Computed values

Crystal	Symmetry	Case	Functional	Remark	Result
La₄CoCd	F4̄3m	DFT-r2SCAN optimised crystal structure	hybrid DFT (HSE06)	-	Sharvin conductance per unit area through the (001) plane 0.174 ×10¹⁵ S/m²; Sharvin conductance per unit area through the (110) plane 0.168 ×10¹⁵ S/m²; Sharvin conductance per unit area through the (111) plane 0.170 ×10¹⁵ S/m²
the gas-phase dissociative electron attachment e⁻ + BCl2 → BCl + Cl⁻	-	-	B2GP-PLYP-D3(BJ)//ωB97X-D3(BJ)	not checked against measurements	Eth (thermochemical, 0 K) 0.01 eV
P42/nmc-phase Hf₀.₅Zr₀.₅O₂ whose cation sites are 3.12% Sr and whose O sites are 1.56% vacant, the vacancies compensating the dopant	-	in-plane lattice fixed to the polar phase's (001) plane at 0% biaxial strain, most stable orientation of this phase, one Zr₁₆Hf₁₅SrO₆₃ special quasirandom structure	DFT (r2SCAN)	not checked against measurements; the tetragonal cell is distorted, and is tetragonal only on average	calculated electronic band gap (counting any defect levels) 4.50 eV
clean Cu(111)	-	ethanethiol adsorbed, cell footprint 0.88 nm², gas pressure set to 10 Pa	transition-state theory on optB88-vdW//r²SCAN+rVV10	not checked against measurements	log10 of the equilibrium fractional coverage by the intact molecule at 250 °C, ignoring reactions -5.2
gas-phase reaction SiF3(NHEt) → SiF3(NH2) + C2H4	-	-	PBE0-D3(BJ)	not checked against measurements	enthalpy change of the reaction at 298 K 80.6 kJ mol⁻¹; ΔS_rxn at 298 K and 1 bar 156 J/(mol K)
gas-phase reaction SiH3(StBu) → SiH2 + tBuSH	-	-	transition-state theory on ωB97M(2)//PBE0-D3(BJ)	not checked against measurements; the saddle lies below the separated products	lg(k∞/s⁻¹) at T = 200 °C -15.7; lg(k∞/s⁻¹) at T = 300 °C -10.6; lg(k∞/s⁻¹) at T = 400 °C -7.0
clean Mo(110)	-	MoCl5 adsorbed on a full inhibitor layer of benzaldehyde (bound by benzaldehyde → C7H5O* + ½ H2; 2.0 per nm²), in-plane cell area 1.54 nm²	r²SCAN+rVV10	not checked against measurements	energy change on adsorption of the intact molecule (negative if bound) -3.01 eV
isolated system of one neutral chlorine atom and one neutral iodine atom	-	state: lowest found, energy reference: free atoms	scalar-relativistic PBE0	not checked against measurements	interatomic potential at 1.2 Å 75.05 eV; interatomic potential at 1.3 Å 49.37 eV; interatomic potential at 1.4 Å 31.58 eV; interatomic potential at 1.5 Å 19.47 eV; interatomic potential at 1.6 Å 11.34 eV; interatomic potential at 1.8 Å 2.458 eV
gas-phase ion-pair formation e⁻ + NEtMe2 → NEtMe⁺ (rearranged) + CH3⁻ + e⁻	-	parent molecule: ethyldimethylamine	r²SCAN-D4//ωB97X-D3(BJ)	not checked against measurements	Eth (thermochemical, 0 K) 8.34 eV
ZnO	-	S–S complex (SO–SO), charge +2, atom: Zn with 2 O at 1.85 to 1.86 Å, 2 S at 2.38 Å and 1 Zn at 2.64 Å, 2.4 Å from the defect	PBEsol ΔSCF on r²SCAN geometries	such values missed their lab check, which had only other elements	binding-energy shift of the Zn 2p photoemission peak from its position in the defect-free material 1.79 eV
the gas-phase dissociative ionization e⁻ + W(CO)4(PF3) → W(CO)3(PF3)⁺ + CO + 2 e⁻	-	-	ωB97M-V//ωB97X-D3(BJ)	not checked against measurements; far from the other functionals	Eth (thermochemical, 0 K) 9.76 eV
fluorinated anatase TiO2(001), with 4.7 terminal F per nm²	-	etch step HF(g) → F (on 1 Ti) + H (on 1 O) (HF splitting its H-F bond, starting over Ti and O), 1.28 nm² cell	HSE06-D3(BJ)//r²SCAN+rVV10	not checked against measurements; other bonds change too	reaction energy of the same dissociation from separated reactants to the lowest-energy product found (bonding may differ from the equation) -0.79 eV
single ruthenium adatom at a B step with a triangular microfacet on Ru(0001), with Sb in every third edge site	-	-	RPBE	the same calculation in r2SCAN+rVV10 missed its lab check on barriers; the adatom is metastable, as it's lower once it enters or rearranges the surface; it may sink or react before it hops; functionals disagree on its spin; the added element's arrangement is assumed	terrace hopping barrier, upper terrace 0.797 eV; edge-diffusion activation barrier at the lower step edge (hop mechanism) 0.806 eV; step-descent barrier by hopping, from the upper step edge 0.690 eV; ESB for a descending hop (descent transition state relative to terrace transition state) 0.364 eV; exchange barrier for interlayer transport down the step, measured from the upper-edge site 0.559 eV; excess energy of the exchange-descent transition state over the terrace-diffusion transition state 0.233 eV
gaseous BH2(OEt)	-	name: ethoxyborane	binary-encounter-Bethe (BEB) theory on Hartree-Fock orbitals with an ωB97M-V threshold	not checked against measurements	total electron ionization (EI) cross-section maximum 9.02 Å²; electron energy at the ionization cross section maximum 80 eV
the aqueous cleavage of the Si-O bond of Si(OH)3-OSi(OH)3 (a cluster model of SiO2) by HF2⁻	-	2 further explicit waters, etchant at 1 mol/L, associative path	ωB97M-V/SMD//B3LYP-D4	this method missed its lab check	ΔGRC relative to isolated reactants (T = 25 °C) -10.4 kJ mol⁻¹; relative Gibbs energy of TS1 (Si-F formation, 25 °C, separated reactants taken as zero) 32.2 kJ mol⁻¹; ΔGIM relative to the sum of the isolated reactants (adduct intermediate, T = 25 °C) 15.5 kJ mol⁻¹; G_rel of transition state 2 (H transfer and Si–O bond rupture, 25 °C, zero at the isolated reactants) 27.2 kJ mol⁻¹; product-complex free energy at 25 °C, referenced to the free reactants -2.3 kJ mol⁻¹
the reaction WOF2* → WF2* + O* on W(110)	-	-	harmonic transition-state theory on rev-vdW-DF2	this method missed its lab check on barriers; the barrier may be too low, as DFT didn't follow the whole path	log10 k_fwd (s⁻¹) at 200 °C 9.1; log10 k_fwd (s⁻¹) at 300 °C 9.7; log10 k_fwd (s⁻¹) at 400 °C 10.2; common logarithm of the rate constant of the back reaction in s⁻¹ per site, at 300 °C and unit coverages 4.4; log10 of the probability of reaction per surface impingement from the gas at 300 °C 0.0